First-principles data

With r²SCAN+rVV10, we obtain for strontium platinum zinc germanide (Sr2PtZnGe2) (space group Pmmn) a density of 6.69 g/cm³, a cohesive energy of 4.05 eV/atom and a states at Fermi level of 0.484 per eV per atom.

With r²SCAN+rVV10, we obtain for YTeSeS (space group Cmcm) a density of 5.61 g/cm³, a cohesive energy of 4.58 eV/atom and a states at Fermi level of 0.153 per eV per atom.